DFT results

a free-standing (001) film of 6 cation layers cut from monoclinic (P21/c) ZrO2, with 1 NH3 taken up on each face per 27 Å² cell
functional: one-shot HSE06 on r2SCAN+rVV10 orbitals and geometries
remark: not checked against measurements; sensitive to the arrangement of H; the k-mesh can miss a band edge
electron affinity (from the bulk band edge, mean of both faces): 1.92 eV